Calculated properties

gaseous SnO, name: tin monoxide | binary-encounter-Bethe (BEB) theory on G0W0 levels//ωB97X-D3(BJ) (remark: not checked against measurements) | energy of the electron-impact ionisation cross-section maximum: 66 eV
S vacancy near the interface of a-Al2O3 on ML MoS2, 1.5 Å into the monolayer MoS2 from interface 2, total charge +1, reaction: H in the S vacancy → the vacancy + H on a nearby anion | HSE06+D3(BJ) (remark: one path at one site in one model; not checked against measurements) | forward reaction barrier: 1.64 eV | reverse activation energy: 3.01 eV | ΔE_rxn: -1.37 eV
Ta5N6 (P63/mcm), interstitial Au diffusion | optB86b-vdW on r²SCAN geometries (remark: not checked against measurements; may be a little too low, as the path may rely on the cell's periodic images) | barrier to migration parallel to the (001) plane: 3.67 eV | upper limit on the migration energy for diffusion in all three dimensions: 6.21 eV | formation energy of the highest transition state for Au migration, referenced to bulk Au: 9.58 eV
pristine Ru(0001) slab, band of the antisymmetric W-F stretch of F bonded to Ru and W (the higher in wavenumber of 2 such; one mode per cell) at the reacting site before the step WF5* → WF4* + F* (earlier: WF6 dissociates at its bond to F), 1.0 nm² per periodic cell | PBEsol | average length of the stretching bonds: 1.983 angstrom